DFT results

Calculations on hexagonal KGaGe (space group #194) with SevenNet-0+D3(BJ) (machine-learned potential) (remark: without LO-TO splitting) yield a highest-frequency Γ mode without LO–TO splitting of 201 cm-1.